First-principles data

amorphous Ga-Zn oxide (Ga:Zn = 5:1), O atom (bonded to 3 Ga at 1.83 to 1.96 Å), defect-free, quenched sample 7; LAK on r2SCAN geometries (remark: such values missed their lab check; a learned potential made the glass); ¹⁷O quadrupole coupling constant (C_Q): 4.90 MHz
amorphous indium gallium zinc oxide with an atomic ratio of In:Ga:Zn = 1:3:6, O atom (neighbours Zn at 1.92 Å (which has 3 O), Zn at 1.99 Å (3 O), Zn at 2.01 Å (4 O), Zn at 2.09 Å (4 O); 2.86 Å from the defect) at an O vacancy holding one H (charge -1; as H on metal; the missing O was bonded to 1 Ga and 2 Zn; nearest metals Ga at 1.8 Å, Zn at 1.9 Å, Zn at 2.5 Å, Ga at 2.9 Å and Zn at 3.4 Å); LAK on r2SCAN geometries (remark: such values missed their lab check; a learned potential made the glass; it may ionize in a larger cell; metals trap two of the electrons, and in HSE06 such forms are almost never as stable as charge +1); ¹⁷O quadrupole coupling constant (C_Q): -3.26 MHz; EFG asymmetry parameter η: 0.18
α-cristobalite SiO2(101) with a single-silanol density of 4.9 nm⁻², reaction Ta-O-H* + GaMe3 → Ta-O-GaMe2* + CH4 (next cycle's ligand exchange; following O-H* + TaCl5 → O-TaCl4* + HCl and then O-TaCl4* + H2O → O-TaCl3(OH)* + HCl and then O-TaCl3(OH)* + H2O → O-TaCl2(OH)2* + HCl and then O-TaCl2(OH)2* + H2O → O-TaCl(OH)3* + HCl and then O-TaCl(OH)3* + H2O → O-Ta(OH)4* + HCl; the grafted Ta is bonded to one O and one OH of the surface), simulation box cross-sectional area: 1.63 nm2; r2SCAN+rVV10 (remark: this method missed its lab check on barriers; other bonds change too); intrinsic activation energy (adsorbed state to transition state): 0.73 eV; ΔETS (vs. separated reactants): -0.32 eV; Ea,rev (from adsorbed products): 1.66 eV
pristine (001) facet of monoclinic-phase ZrO2, ordered monolayer of the phosphonic acid C18H39O3P (R-PO(OH)2 → RPO3H* + H*, R = octadecyl, H* on a surface anion), areal density 3.73 nm⁻², 1-molecule supercell; rev-vdW-DF2 (remark: this kind of calculation missed its lab check; includes a rearrangement of the surface); adlayer thickness from the outermost atom of the uncoated surface to that of the adsorbates, disregarding hydrogen: 17.2 Å
(0001) surface of β-Si3N4 terminated by NH2 (6.0 nm⁻²) and NH (6.0 nm⁻²), etch step (*N)2(*NH)Ge(NH2) + HCl(g) → (*N)2(*NH)GeCl + NH3(g) (HCl replacing NH2; Ge in place of the reacting Si atom), simulation box with 1.50 nm² in-plane area; transition-state theory on RPBE//r2SCAN+rVV10 (remark: r2SCAN+rVV10 missed its lab check on barriers; a higher saddle may lie on the way; the saddle covers only a later part of the step); log₁₀[r(1 Torr, 250 °C)/s⁻¹] for reaction from the gas phase (r per free site): -5.9; log₁₀[r(1 Torr, 600 °C)/s⁻¹] for reaction from the gas phase (r per free site): -2.4
amorphous In-Ga-O with In:Ga = 1:5, Ga atom (bonded to 5 O; 3.69 Å from the defect) at interstitial H (charge -1; as H on metal; nearest metals Ga at 1.5 Å, Ga at 2.6 Å, Ga at 2.7 Å, In at 2.8 Å and Ga at 3.1 Å); r2SCAN (remark: such values missed their lab check; a learned potential made the glass; usually not the lowest form at this charge; includes a lasting rearrangement of the glass); quadrupole interaction constant C_Q of the ⁷¹Ga nucleus: -23.1 MHz; EFG asymmetry parameter η: 0.85
layered hexagonal (held flat) AlN with B on 8.33% of the cation sites and La on 8.33% of the cation sites, stress-free, one quasi-random Al40B4La4N48 cell; HSE06 on r2SCAN+rVV10 geometries (remark: not checked against measurements); energy relative to the wurtzite phase: 294.4 meV per formula unit
silicon oxycarbide (amorphous, 9 at% C, 0 at% H, model formula Si42C10O64), reaction Si-O + CH3OH → Si-OCH3 + H-O of one molecule with one Si-O bond, for one representative 1.66 Å Si–O bond, attacked Si coordinated by 3 O and 1 C, leaving O by 2 Si, Si–O–Si angle 129°; rev-vdW-DF2 on r2SCAN+rVV10 geometries (remark: not checked against measurements; the glass is a bond-switching model); insertion energy of the intact molecule from the gas phase to a site beside the bond in the empty glass: -0.59 eV
o-HfO2 (Pca21), carbon-on-oxygen substitution (CO), at the O site with 4 Hf neighbors (average distance 2.18 Å), spin moment 0 μB in the +6 charge state and 1 μB in the +5 charge state, with the +6 charge state in a metastable structure; DD-r2SCAN + one-dimensional multiphonon theory with HSE06 coupling (remark: it has rearranged away from the named sites; one charge is never the lowest (negative U); an unsure charge correction; a lower structure may be missing; the repulsion is overstated; such values missed their lab check badly, and real capture can be far faster); hole capture cross-section σp at 300 K via direct multiphonon emission, defect charge q = +5 before capture: 2.4e-22 cm²
amorphous Ga2O3 (a-Ga2O3), O atom (bonded to 3 Ga; 3.83 Å from the defect) at interstitial H (charge -1; as a hydroxyl; nearest metals Ga at 2.4 Å, Ga at 2.4 Å, Ga at 2.5 Å, Ga at 3.0 Å and Ga at 3.2 Å); r2SCAN (remark: such values missed their lab check; a learned potential made the glass; metals trap two of the electrons); ¹⁷O quadrupole coupling constant (C_Q): 6.30 MHz; EFG asymmetry parameter η: 0.10
RhSi (Pnma), interstitial tungsten diffusion, b is the shortest and c the longest lattice vector; optB86b-vdW on r2SCAN geometries (remark: not checked against measurements); migration barrier Em (∥ [010]): 1.01 eV; Em in the (100) plane: 1.36 eV; 3D migration barrier: 1.40 eV; solution energy at the highest saddle point, relative to bulk W: 5.43 eV; true interstitial energy above the ground-state configuration on a host lattice site: 0.44 eV; Em for the direct interstitial mechanism, solute never residing on a host site: 0.56 eV
Zn7MgSe8 (F-43m), silver-on-magnesium substitution (AgMg), alloy with ordered site occupancies; HSE06 (remark: a lower state may be missing; a charge may not be stable; a further charge may be stable); highest thermodynamically stable charge state: 1 e
Ni interstitial in a-SnO2, Fermi level in the centre of the gap; DD-PBE0 on r2SCAN geometries (remark: not checked against measurements; a learned potential made the glass); ground-state charge state: 3 e
(111) face of bare gold, ordered monolayer of the sulfonic acid C12H26O3S (R-SO3H → RSO3* + ½ H2, R = dodecyl), areal density 3.92 nm⁻², 2-molecule supercell; r2SCAN+rVV10 on rev-vdW-DF2 geometries (remark: this kind of calculation missed its lab check; such changes were mostly too negative; without the herringbone reconstruction); work function shift ΔΦ on coating: -0.01 eV
MgZnO2 (Pmc21) with In on 6.25% of the Mg sites (1.3×10²¹ cm⁻³), ordered alloy, periodic array of neutral dopants, at the undoped r2SCAN lattice, no spin-orbit coupling; TASK on r2SCAN geometries (remark: not checked against measurements); spectral weight of the unfolded band at the Fermi surface: 62 %; In contribution to the band at the Fermi level: 22 %; projected weight of the undoped band on the atom to be replaced, at the Fermi surface: 0.5 %
OH adsorbed on Mo(110) precovered with 1.1 PhMe per nm², 1.75 nm² cell; r2SCAN+rVV10//rev-vdW-DF2 (remark: the same calculation in rev-vdW-DF2 missed its lab check on clean surfaces); energy of formation from H2O(g) and H2(g): -1.50 eV
Al3Zr (I4/mmm), D0₂₃ structure, (010)[100] shear, all other stresses relaxed; r2SCAN; separation of the zirconium–aluminum neighbours most extended by the load when sheared to 17.5% strain: 3.148 Å; separation of the zirconium–aluminum neighbours most extended by the load when sheared to 21% strain: 3.224 Å; separation of the zirconium–aluminum neighbours most extended by the load when sheared to 24.5% strain: 3.304 Å; separation of the zirconium–aluminum neighbours most extended by the load when sheared to 28% strain: 3.387 Å; separation of the zirconium–aluminum neighbours most extended by the load when sheared to 29.8% strain: 3.430 Å; separation of the zirconium–aluminum neighbours most extended by the load when sheared to 31.5% strain: 3.482 Å
gas-phase dissociative electron attachment e⁻ + Hf(NMe2)3(OAc) → Hf(NMe2)2(OAc)⁻ + NMe2; r2SCAN-D4//ωB97X-D3(BJ) (remark: not checked against measurements); 0 K thermochemical limit for the reaction: 3.70 eV
near-interface Ga dangling bond with three N back-bonds at SiO2 on both polar faces of GaN, 0.7 Å into the GaN from interface 1, the Ga face, (0001), of GaN against SiO2, total charge 0, reaction: among the atoms of Ga-H + H′2, a step that breaks Ga-O, Ga-H and H-H and forms Ga-H and H-H; HSE06 (remark: one path at one site in one model; a more direct path may be much lower; not checked against measurements); forward energy barrier: 0.87 eV
additional F atom in a-Hf41Si11N48, in one cell, at the highest saddle of the easiest endless path, with nearby atoms Hf 2.04, Hf 2.20, Hf 2.27, N 2.31 Å away; r2SCAN (remark: a learned potential made the glass; no mode is imaginary here, as the unstable one also moves the host); wavenumber of the lowest of three localised fluorine modes in a rigid host: 169 cm⁻¹; intermediate of the three vibrational eigenfrequencies of the F atom in a static host: 361 cm⁻¹; frequency of the highest of three localized F vibrations with the host held fixed: 561 cm⁻¹
the reaction CH3C(CH2)N* → CH3C(CH)N* + H* on Al/Cu-terminated θ-CuAl2(101); rev-vdW-DF2 (remark: this method missed its lab check; the surface itself rearranges); activation energy from the adsorbed reactant: 1.02 eV
Ga on Si's site near the interface of Si3N4 on the polar faces of Al0.25Ga0.75N, 5.6 Å into the amorphous Si3N4 from interface 1, the metal face, (0001), of Al0.25Ga0.75N against Si3N4, at a site bonded to 4 N, Fermi level at the VBM of Al0.25Ga0.75N, against α-Ga and Si; HISS (remark: one site in one model; a hybrid's energy for a metal is a doubtful reference; not checked against measurements); ΔEf, charge state 0: 1.66 eV; ΔEf, charge state -1: 3.79 eV
rutile SnO2 (P42/mnm), chromium-on-tin substitution (CrSn), charge +2, spin 1, about C2v symmetry, nucleus: Cr with 6 O at 1.67 to 2.26 Å, part of the defect and with the most spin; HSE06 (remark: transition-metal guests' couplings missed their lab check; the orbital term is left out, and may be large); ⁵³Cr A-tensor principal component of smallest magnitude: -2.48 MHz; second-strongest principal component of the chromium-53 hyperfine interaction: 3.18 MHz; largest-magnitude principal value of the ⁵³Cr hyperfine tensor: 40.9 MHz; core spin-polarisation contribution to the ⁵³Cr Fermi contact term: 34.3 MHz
Ge(110) terminated with 1 ML H (one per top Ge atom) and carrying an extra 8.8 H/nm², reaction H(g) → H(surface), periodic surface cell, 1.36 nm² in area; HSE06//r2SCAN+rVV10 (remark: r2SCAN+rVV10 missed its lab check on metals; a rebuilt layer, which a real surface needn't reach); mean ΔE_rxn from zero up to this coverage: -2.08 eV